Simulation summary

Within PBEsol on HSE06 geometries, the Si–Ge complex (Si_N–Ge_Si) in β-Si₃N₄ (charge +2, spin 1/2, on the N site with 3 Si at a mean 1.74 Å, about Cs symmetry, nucleus: N with 3 Si at 1.72 to 1.79 Å, 2.5 Å from the atom with the most spin, mean of 2 alike) is found to have an isotropic hyperfine parameter A_iso of ¹⁴N of 9.60 MHz, a nitrogen-14 anisotropic hyperfine parameter (A∥ − a)/2 of 1.79 MHz, a ¹⁴N quadrupole coupling constant e²qQ/h of -1.15 MHz and a local spin population from Voronoi analysis of 0.039 electrons.
The Zn–Zn complex (Zn_Al–Zn_Al) in AlN (charge +1, spin 3/2, about Cs symmetry, nucleus: N with 3 Al at 1.89 to 1.91 Å and 1 Zn at 2.17 Å, with the most spin, mean of 2 alike) was studied in r2SCAN on HSE06 geometries (remark: in a test radical the isotropic part was over 25% off the all-electron value), where its isotropic hyperfine parameter A_iso of ¹⁴N equals 10.0 MHz and its nitrogen-14 anisotropic hyperfine parameter (A∥ − a)/2 equals 8.25 MHz.